Calculated properties

| Compound | System | Method | Remark | Lowest-energy charge state over the entire In$_{0.5}$Ga$_{0.5}$As bandgap [e] |
|---|---|---|---|---|
| As dangling bond backed by one each of As, Ga and In, with a SH group added, near the interface of Al$_{2}$O$_{3}$ on As-terminated In$_{0.5}$Ga$_{0.5}$As(001) | 1.3 Å into the In0.5Ga0.5As from interface 2, the lower As-terminated (001) face of In0.5Ga0.5As against Al2O3 | HSE | one site in one model; shallow levels aren't counted; a lower structure may be missing; the passivant also bonds to other atoms; a nearby site is lower; a lower state of another sort isn't counted | 0.00 |